amorphous InGaZnO4 quenched at 3 K/ps, In atom (bonded to 6 O at 2.11 to 2.39 Å), sample 7, generated by quenching, no defect introduced / HSE06 on r²SCAN geometries (remark: such values missed their lab check, which had only other elements; a learned potential made the glass) / indium-115 quadrupolar coupling C_Q: 256 MHz